DFT results

At the B2GP-PLYP-D3(BJ)//ωB97X-D3(BJ) level, the gas-phase dissociative electron attachment e⁻ + ZrCp(NH2)2 → ZrCp(NH2) + NH2⁻ (remark: not checked against measurements) shows a thermochemical threshold at 0 K of 3.72 eV.

According to LAK on r²SCAN geometries, an O atom (bonded to 1 In, 1 Ga and 1 Zn at 1.84 to 2.22 Å) in a-InGaZnO (In:Ga:Zn = 2:3:1) (pristine, quenched model 1) (remark: such values missed their lab check; a learned potential made the glass) has an oxygen-17 quadrupolar coupling C_Q of 4.75 MHz.

According to detailed balance with unit sticking on optB88-vdW//rev-vdW-DF2, CH3CCH adsorbed on Al-terminated Al3Ti(110) (remark: the same calculation in rev-vdW-DF2 missed its lab check on binding energies) has a log10(k$_{des}$/s⁻¹) at 200 °C of -3.5, a log10(k$_{des}$/s⁻¹) at 300 °C of 0.1 and a log10(k$_{des}$/s⁻¹) at 400 °C of 2.7.

At the HSE06 on r²SCAN geometries level, an O atom (bonded to 4 In; 2.63 Å from the defect) at an O vacancy holding two H (charge 0; as two H on metals; the missing O was bonded to 4 In; nearest metals In at 2.1 Å, In at 2.2 Å, In at 2.3 Å, In at 2.3 Å and In at 3.4 Å) in amorphous In-Ga-Zn oxide (In:Ga:Zn = 10:1:1) (remark: such values missed their lab check; a learned potential made the glass) shows an oxygen-17 quadrupolar coupling C_Q of -1.24 MHz.

At the DFT (r2SCAN) level, an O atom (bonded to 4 Zn; 2.93 Å from the defect) at interstitial H (charge -1; as H on metal; nearest metals Zn at 1.7 Å, Zn at 1.8 Å, Zn at 2.2 Å, Zn at 2.7 Å and Zn at 2.9 Å) in a-InGaZnO (In:Ga:Zn = 1:1:4) (remark: not checked against measurements; a learned potential made the glass; usually not the lowest form at this charge; without the cell's charged background, about 0.2 eV higher per unit of positive charge; with the core hole its sign may differ) shows an initial-state O 1s core-level binding energy shift relative to the O average in the defect-free film of 0.04 eV and a defect-induced initial-state shift in the O 1s binding energy of the same atom of -0.20 eV.

According to RPBE + a Boltzmann size-effect model, B2 PdAl (space group Pm$\bar{3}$m, cubic) (single-crystalline, specularity parameter p = 0, average over crystal orientations) (remark: not checked against measurements; its bulk resistivity comes from a calculation that missed its lab check) has a 295 K resistivity of a square nanowire, 5 nm × 5 nm cross-section of 25.6 μΩ·cm, a 295 K resistivity of a square nanowire, 10 nm × 10 nm cross-section of 17.1 μΩ·cm, a 295 K resistivity of a square nanowire, 20 nm × 20 nm cross-section of 12.7 μΩ·cm and a 295 K resistivity of a square nanowire, 50 nm × 50 nm cross-section of 10.1 μΩ·cm.

At the CCSD(T)//ωB97X-D3(BJ) level, the gas-phase EI fragmentation pathway SnI$_{3}$ + e⁻ → SnI$_{2}$ + I⁺ + 2e⁻ (remark: not checked against measurements) shows a thermochemical threshold at 0 K of 11.20 eV.

According to hybrid DFT (HSE06), an Al interstitial defect in α-GaN (in the most stable geometry along its diffusion pathway) (remark: not checked against measurements) has a lowest principal elastic dipole moment at charge +3 and E$_{F}$ = E$_{v}$ (positive sign: defect expands the lattice) of 9.0 eV, an elastic dipole P$_{mid}$ (intermediate eigenvalue, positive for outward expansion of the crystal), charge +3, E$_{F}$ = VBM of 18.2 eV and a largest principal value of the elastic dipole tensor in charge state +3 with the Fermi level at the VBM (positive for lattice expansion) of 18.2 eV.

At the transition-state theory on rev-vdW-DF2//r²SCAN+rVV10 level, the reaction Ru(dmbd)(CO)3 → Ru(dmbd)(CO)2* + CO* (Ru(dmbd)(CO)3 = tricarbonyl(2,3-dimethylbutadiene)ruthenium) at a full inhibitor layer of acetylacetone (enol) (bound by Hacac → C5H7O2* + ½ H2; 2.5 per nm²), less one molecule per cell, on clean ruthenium (0001) surface (cell footprint 1.57 nm², gas pressure set to 10 Pa) (remark: not checked against measurements; a higher saddle may lie on the way; an upper limit; the rate leaves out the wait in a deeper state, so may be far too fast; with estimated vibrations) shows a log10 of the reaction probability per surface collision at 250 °C of 0.0.

At the r²SCAN+rVV10 level, a free-standing (101) film of 4 cation layers cut from polar orthorhombic (Pca21) HfO2 (polar axis c, bare) (remark: not checked against measurements; includes the effect of the field from its faces' net charge) shows an excess stress per surface in the direction of the 5.01 Å cell edge (positive values tensile) of -3.25 N/m, a half the slab's total excess 2D stress perpendicular to the 5.01 Å lattice vector (tensile positive) of 2.56 N/m and a magnitude of the excess shear stress per face along the 5.01 Å cell edge of 0.09 N/m.

At the r²SCAN+rVV10 level, single Zn atom on freestanding 1H-WSe$_{2}$ monolayer with two adjacent Se column vacancies (four Se atoms missing) (remark: this method missed its lab check) shows a −ΔE$_{ads}$ at the most stable site, relative to the free atom of 1.38 eV, a transition-state energy for penetration relative to the free atom of -0.31 eV, an adsorption energy at the most stable site relative to bulk Zn, negative if more stable than the bulk of 0.31 eV, a transition-state energy for passing through the sheet, relative to bulk Zn of 1.37 eV, an energy at the most stable site relative to an adatom on the pristine sheet of -1.19 eV and a transition-state energy of through-layer migration, adatom on the pristine layer as reference of -0.13 eV.

At the HSE06 on r²SCAN geometries level, gallium interstitial in amorphous Si$_{3}$N$_{4}$ (charge q = +2, E$_{F}$ − E$_{VBM}$ = E$_{g}$/2, mean of the per-cell minimum-energy sites) (remark: not checked against measurements; a learned potential made the glass; the guest binds to a flaw of the glass in some cells; the glass settled further in some cells; charge or spin leaves the guest in some cells) shows a solution energy relative to a free Ga atom of -0.79 eV.

At the RPBE//rev-vdW-DF2 level, hexagonal NbSi$_{2}$ (10$\bar{1}$0) (space group P6$_{4}$22, hexagonal) (outer planes as cut: Si2/Si/Nb2/Si at depths of 0.0/0.7/1.4/2.2 Å) (remark: not checked against measurements) shows a surface energy σ (at mid-range chemical potentials) of 1.81 J/m^2.

According to ωB97M-V//r²SCAN+rVV10, the reaction Ru(tmm)(CO)2* + H2 → RuH(CO)2(tmm·H)* (and then RuC6H8O2 leaves to the gas) on amorphous Si3N4 with 4.3 NH2 and 4.3 NH per nm², carrying the product of Ru(tmm)(CO)3 → Ru(tmm)(CO)2* + CO (1.16 nm² cell) (remark: not checked against measurements; its edge-sharing tetrahedra may be unusually reactive; one patch of a glass that a learned potential made; the slab has a lower form) has an E$_{TS}$ − E$_{IS}$, with the adsorbed state as initial state (IS) of 1.05 eV, a transition-state level, with the zero of energy at the separated reactants of 0.94 eV, an energy change from isolated reactants to adsorbed products, surface annealed of -0.31 eV, a reaction energy between isolated reactants and isolated products, surface annealed of 0.34 eV and a desorption energy E$_{des}$ of the gas-phase product of 0.65 eV.

At the DFT (PBEsol) level, randomly placed Pt vacancies in Pt2Si (space group I4/mmm) (6.1 per 100 lattice sites, or 9% of the Pt sites) (remark: even the perfect host changes shape in PBEsol, so it may not keep this structure) shows a DOS at E$_{F}$ of 0.30 states/(eV atom).

At the rev-vdW-DF2//r²SCAN+rVV10 level, the removal of one surface atom as MoO2Cl2(g) on Mo(110)-(2×1)-O (0.5 ML, threefold hollow sites) after adsorption of 7.2 Cl atoms/nm² (cell area 1.12 nm²) (remark: not checked against measurements; a rebuilt layer, which a real surface needn't reach; an upper bound) shows a removal energy at the easiest site found, with any ligands taken from the surface of 2.80 eV.

According to r²SCAN+rVV10, the reaction Si-O + H2 → Si-H + H-O of one molecule with one Si-O bond in low-k organosilicate glass (SiCOH) with a 2:3 CH3:Si ratio (Si$_{27}$C$_{18}$O$_{45}$H$_{54}$ supercell) (at one 1.63 Å bond picked for a low product, with the attacked Si bonded to 3 O and 1 C, and the leaving O to 2 Si at an angle of 140° to the bond, in the product) (remark: the glass is a bond-switching model) has a distance between the attacked Si and the leaving O of 3.90 Å, a distance between the attacked Si and the attacking H of the molecule of 1.48 Å, a H(attacking)–H(transferred) distance of 2.84 Å and a distance between the leaving-group oxygen and the transferring hydrogen of 0.97 Å.

At the PBE0-D3(BJ)/SMD//B3LYP-D4 level, the aqueous PO(OH)$_{2}$-OSi(OH)$_{3}$ + OH⁻ reaction (P–O cleavage, cluster model of phosphosilicate glass) (3 further explicit waters, etchant at 1 mol/L, an alternative to the lowest path found, dissociative path) (remark: this method missed its lab check; rough, as a constrained structure stands in for a saddle) shows a Gibbs energy of activation at 25 °C taken as the largest increase from the reactants or any preceding minimum of 137.9 kJ mol⁻¹.

At the HSE06-D3(BJ)//r²SCAN+rVV10 level, the reaction [C4H10O3P]H* + HfCl4 → [C4H10O3P]HfCl3* + HCl at a full inhibitor layer of butylphosphonic acid (bound by BuPO3H2 + OH* → PC4H10O3* + H2O; 3.4 per nm²), less one molecule per cell, on amorphous TiO$_{2}$ with 4.1 OH per 100 Å² of surface (supercell area of 1.46 nm²) (remark: not checked against measurements; one patch of a glass that a learned potential made; the reference layer relaxed to a lower form; the separated products may be too high) shows a reaction energy including product desorption, relative to the separated reactants of -0.98 eV.

At the PBEsol ΔSCF on r²SCAN+rVV10 geometries level, a C atom (in C9H17HfN2; bonded to 3 H and N; one of 4 alike) of the adsorbed product of the step HfCp(NMe2)3 → Hf(C5H5)(NMe2)2* + NMe2* on bare (100) face of TiN (coverage 0.86 × 10¹⁴ cm⁻²) (remark: its lab check passed, but had no case like this; the program warned about the relaxation's electronic state; the product may have lower forms; the hole is probably overscreened in this small cell) shows a C 1s binding energy (referenced to the Fermi level, calibrated to one measured line) of 286.38 eV.

According to a collision-limit estimate on CCSD(T)//PBE0-D3(BJ), the gas-phase reaction Bi(vinyl)Cl2 → BiCl2 + vinyl (remark: not checked against measurements) has a log10 of the upper limit to the high-pressure-limit rate constant (s⁻¹) at 200 °C of -7.6, a log10 of the upper limit to the high-pressure-limit rate constant (s⁻¹) at 300 °C of -3.0 and a log10 of the upper limit to the high-pressure-limit rate constant (s⁻¹) at 400 °C of 0.2.

According to DFT (r2SCAN), the (111) ISF in cubic GaAs (space group F$\bar{4}$3m, cubic) (electron concentration 10×10²⁰ cm⁻³) (remark: not checked against measurements) has a planar fault energy of 42.6 mJ/m².

At the DFT (r2SCAN) level, an isolated 1.17 nm thick (110) slab of cubic Ta (space group Im$\bar{3}$m, cubic) (5 atomic layers thick, top surface covered by an ordered nitrogen overlayer at 6.5 atoms nm⁻², T = 300 K, current ∥ [1$\bar{1}$$\bar{1}$]) (remark: not checked against measurements) shows a ballistic conductance per width G/W at -0.2 eV relative to the Fermi level of 16.0 G₀/nm, a ballistic conductance per width G/W at -0.1 eV relative to the Fermi level of 15.3 G₀/nm, a ballistic conductance per width G/W at +0.1 eV relative to the Fermi level of 14.6 G₀/nm and a ballistic conductance per width G/W at +0.2 eV relative to the Fermi level of 14.7 G₀/nm.

According to RPBE on r²SCAN geometries, Ru diffusion via vacancies in hexagonal MoP (space group P$\bar{6}$m2, hexagonal) (occupying the P lattice site, associated with a missing P atom) (remark: not checked against measurements; the host rearranges differently round the pair and the lone vacancy) has a binding energy of the solute–vacancy pair (positive values mean binding) of 0.97 eV.

At the HSE06 ΔSCF on r²SCAN geometries level, an O atom (neighbours Ga at 1.85 Å (which has 4 O), Ga at 1.86 Å (4 O), In at 2.14 Å (5 O)) in amorphous InGaZnO$_{4}$ with a low mass density of 5.24 g cm⁻³ (pristine, quenched model 7) (remark: not checked against measurements; a learned potential made the glass) shows a ΔE$_{B}$(O 1s) with respect to the pristine-film O average of 0.26 eV.

At the r²SCAN-D4//ωB97X-D3(BJ) level, the gas-phase DEA reaction POBr$_{2}$ + e⁻ → POBr + Br⁻ (remark: not checked against measurements) shows a thermochemical threshold at 0 K of -1.90 eV.

According to RPBE//r²SCAN+rVV10, the reaction Mo(MeCp)(CO)2(NO) → Mo(MeCp)(CO)2* + NO* (Mo(MeCp)(CO)2(NO) = dicarbonyl(methylcyclopentadienyl)(nitrosyl)molybdenum) on clean cobalt (0001) surface (supercell area of 0.84 nm²) (remark: not checked against measurements; other bonds change too) has an energy change of reaction from isolated reactants to adsorbed products of -0.48 eV.

According to scalar-relativistic Hartree-Fock, a pair of neutral Cl and Ba atoms in vacuum (zero of energy at infinitely separated atoms, lowest electronic state obtained) (remark: not checked against measurements) has an energy relative to the separated atoms at R = 2 Å of 1.608 eV and an energy relative to the separated atoms at R = 2.2 Å of -1.653 eV.

According to r²SCAN on HSE06 geometries, a N substitutional on O next to a Sn substitutional on Si in quartz (SiO$_{2}$) (space group P3$_{2}$21, trigonal) (charge 0, spin 1/2, about C1 symmetry, nucleus: O with 2 Si at 1.60 Å, 2.64 Å from the atom with the most spin) (remark: in a test radical the isotropic part was over 25% off the all-electron value) has a ¹⁷O hyperfine coupling (A$_{xx}$ + A$_{yy}$ + A$_{zz}$)/3 of -4.08 MHz and an A$_{dip}$(¹⁷O) (A∥ = A$_{iso}$ + 2A_dip) of -1.75 MHz.

At the HSE06 on r²SCAN+rVV10 geometries level, wurtzite GaN with Sr on 25% of the cation sites and Sn on 25% of the cation sites (stress-free, one quasi-random Ga24Sr12Sn12N48 cell, lowest unconstrained path found for polarization reversal in 48 formula units) (remark: a structure has almost no gap, so the k-mesh may be too coarse) shows a calculated energy gap (at the transition state) of 1.19 eV.

According to RPBE on r²SCAN geometries, Mo_Ni in a-Ni$_{50}$Ta$_{50}$ (average over sites) (remark: not checked against measurements; a learned potential made the glass; only 2 sites gave a value; sites were chosen for an easy hop of the host's atom) has a vacancy binding energy, E$_{b}$, with a neighbouring Ni vacancy (positive if attractive) of 0.21 eV.

According to r²SCAN+rVV10, the band of the skeletal bend at Mo bonded to Cl, two O and Si (mixed with the Mo-Cl stretch of Cl bonded to Mo; one mode per cell) at the reacting site after the step Si-H* + MoO2Cl2 → Si-MoO2Cl* + HCl on 4H-SiC(0001) with 1 ML of H atop the surface Si atoms (simulation cell of 1.0 nm²) (remark: the product may have lower forms) has a weight of the assigned motion in the band of 79 %.